Computed values

Calculations on B2 CoAl with WC+SOC yield an electronic DOS in a window of about ±0.2 eV centered on the Fermi energy of 0.373 states/eV per atom.
With GGA-PBE, we obtain for Hf3MoN4 (Imm2) an electronic DOS in a window of about ±0.2 eV centered on the Fermi energy of 0.355 states/eV per atom.
With GGA-PBE, we obtain for CsCl-type MnHg (Pm-3m) (remark: not the ground state) an electronic DOS in a window of about ±0.2 eV centered on the Fermi energy of 0.789 states/eV per atom, a Fermi-surface average of vF of 4.429 10⁵ m/s, an electron spin polarization in an energy window around EF of -59.83 % and a highest spin moment of any atom of 3.736 μB. Experiment gives it an ordered moment of 3.7 μB (powder, for Mn, neutron diffraction).
With r²SCAN, we obtain for Ti2NbGe6 (C222) ((010) biaxial strain, ε∥ = -3%, ε⊥ = 0) an electronic DOS in a window of about ±0.2 eV centered on the Fermi energy of 0.301 states/eV per atom, an energy difference ΔE with respect to the unstrained lattice of 36.74 meV/atom and an average in-plane stress (tensile positive) of -13.10 GPa.